r²SCAN predicts that Al on B's site next to B on N's site in h-BN in P63/mmc (at the measured lattice, charge -2, atom: Al with 2 N at 1.77 Å and 1 B at 1.88 Å, part of the defect) has a ground-state Bader charge of Al of 2.29 e.
r2SCAN on r2SCAN+rVV10 geometries predicts that a surface Al atom (bonded to 3 N, and to N of the adsorbate; 1.9 Å below the adsorbate-free surface's top heavy atom) beside intact adsorbed aniline on AlN(0001), with three F for every four top Al atoms (coverage 1.00 per nm²) (remark: the slab has an unscreened polarization field; a bond of the surface opens) has a ground-state Bader charge of Al of 2.40 e and a Bader charge on core-ionised Al, counting the hole's positive charge of 2.70 e.
r2SCAN on r2SCAN+rVV10 geometries predicts that an Al atom (bonded to 3 N of the surface) of reacted AlEt3 (split into Al (on N) and 3 × C2H5 (on Si)) on β-Si3N4 (0001) surface without adsorbates (areal coverage of 0.67 per square nanometer) (remark: the surface is metastable, as it has a lower form; other products may be lower) has a ground-state Bader charge of Al of 2.36 e, a Bader charge on core-ionised Al, counting the hole's positive charge of 2.49 e and a core-hole-induced increase in the adsorbate's Bader electron count (overestimates CT) of 0.71.
r2SCAN on r2SCAN+rVV10 geometries predicts that an Al atom (bonded to 3 C, and to As of the surface) of intact adsorbed AlMe3 on bare, unpassivated (110) GaAs (areal coverage of 0.74 per square nanometer) has a ground-state Bader charge of Al of 2.22 e, a Bader charge on core-ionised Al, counting the hole's positive charge of 1.94 e and a core-hole-induced increase in the adsorbate's Bader electron count (overestimates CT) of 0.64.
r2SCAN on r2SCAN+rVV10 geometries gives a surface Al atom (bonded to 9 Al, and to Al of the adsorbate; 0.1 Å above the adsorbate-free surface's top heavy atom) beside the adsorbed product of the step AlMe3 → AlMe2* + Me* on bare Al(111) (coverage 0.91 per nm²) (remark: the product may have lower forms) a ground-state Bader charge of Al of -0.08 e and a Bader charge on core-ionised Al, counting the hole's positive charge of -1.50 e.
r2SCAN on r2SCAN+rVV10 geometries predicts that a surface Al atom (bonded to 4 O, and to N of the adsorbate; 1.6 Å below the adsorbate-free surface's top heavy atom) beside intact adsorbed pyridine on hydroxylated α-Al2O3(0001), with 5.1 terminal OH and 5.1 bridging OH per nm² (coverage 0.73 per nm²) (remark: a bond of the surface opens) has a ground-state Bader charge of Al of 2.49 e and a Bader charge on core-ionised Al, counting the hole's positive charge of 2.94 e.
r²SCAN gives aluminum diffusing by the vacancy mechanism in Pd2Si in P-62m (substitutional on the Pd site, paired with V_Pd) an aluminum Bader net charge in the minimum-energy state of 1.94 e, a magnetic moment of Al in the lowest-energy state of 0 μ_B, a ground-state relaxation volume of -0.3 Å³, a shortest Al-Pd distance in the lowest-energy state of 2.62 Å and a shortest Al-Si distance in the lowest-energy state of 2.72 Å.
r2SCAN on r2SCAN+rVV10 geometries gives an Al atom (bonded to C and Cl, and to 3 Co of the surface) of intact adsorbed AlMe2Cl on clean Co(0001) (areal coverage of 1.19 per square nanometer) (remark: partly dissociated, with a bond stretched by over 18%; at best metastable, as a reacted form is lower) a ground-state Bader charge of Al of 2.01 e, a Bader charge on core-ionised Al, counting the hole's positive charge of 1.25 e and a core-hole-induced increase in the adsorbate's Bader electron count (overestimates CT) of 1.46.
r2SCAN on r2SCAN+rVV10 geometries gives an Al atom (bonded to 3 Ru of the surface) of the adsorbed product of the step AlMe2* → AlMe* + Me* (earlier: AlMe3 monomer dissociates at its bond to Me) on clean Ru(0001) (areal coverage of 0.99 per square nanometer) (remark: one Me had left the Al atom beforehand, which the equation doesn't show; the product may have lower forms) a ground-state Bader charge of Al of 1.01 e, a Bader charge on core-ionised Al, counting the hole's positive charge of 0.24 e and a core-hole-induced increase in the adsorbate's Bader electron count (overestimates CT) of 1.74.
r²SCAN gives the F_O–Al_Ti complex in rutile TiO2 (charge 0, atom: Al with 5 O at 1.87 to 1.94 Å and 1 F at 1.91 Å, part of the defect) a ground-state Bader charge of Al of 2.53 e.
r2SCAN on r2SCAN+rVV10 geometries predicts that an Al atom (in AlCl2; bonded to 2 Cl, and to 2 O of the surface) of the adsorbed product of the step O-H* + AlCl3 → O-AlCl2* + HCl on amorphous HfO2 with a surface OH density of 6.7 nm⁻² (areal coverage of 0.84 per square nanometer) (remark: one small patch, and a learned potential made the glass; the product may have lower forms) has a ground-state Bader charge of Al of 2.44 e, a Bader charge on core-ionised Al, counting the hole's positive charge of 2.76 e and a core-hole-induced increase in the adsorbate's Bader electron count (overestimates CT) of 0.29.
r²SCAN predicts that O on As's site next to Si on Al's site in zinc-blende AlAs in F-43m (charge 0, atom: Al with 1 O at 1.89 Å and 3 As at 2.46 to 2.52 Å, 1.9 Å from the defect) has a ground-state Bader charge of Al of 2.10 e and a Δq_Bader(Al) relative to the pristine bulk of 0.11 e.